gaseous SbOBr3⁻, doublet, anion of: tribromooxoantimony by ωB97X-D3(BJ) -> largest Br-Sb-O angle 109 degrees